Simulation summary

crystal  method  remark  hop-over (roll-over) step-descent rate per path at 25 °C [s⁻¹]  hop-over (roll-over) step-descent rate per path at 100 °C [s⁻¹]  hop-over (roll-over) step-descent rate per path at 250 °C [s⁻¹]  hop-over (roll-over) step-descent rate per path at 400 °C [s⁻¹]
lone aluminum adatom at a B step on Al(111) whose edge has titanium in every second site  transition-state theory on RPBE with PBEsol's prefactor  the same calculation in r2SCAN+rVV10 missed its lab check on barriers; the slab's magnetism may be an artefact; the added element's arrangement is assumed  1.1e+07  1.4e+08  2.4e+09  1.2e+10
isolated In adatom at the B-type step (triangular microfacet) on Pt(111)  transition-state theory on PBEsol  the same calculation in r2SCAN+rVV10 missed its lab check on barriers  2.1e+08  1.2e+09  8.4e+09  2.5e+10
isolated W adatom at the B-type step (triangular microfacet) on Cu(111)  transition-state theory on RPBE with r2SCAN+rVV10's prefactor  the same calculation in r2SCAN+rVV10 missed its lab check on barriers; the adatom is metastable, as it's lower once it enters or rearranges the surface; functionals disagree on its spin  4.4  920  400000  1.2e+07